At the PBEsol level, a substitutional aluminum impurity at the tungsten site (AlW) in delta-tungsten mononitride (1 in 18) shows an electronic DOS in a window of about ±0.4 eV centered on the Fermi energy of 0.476 states/eV per atom.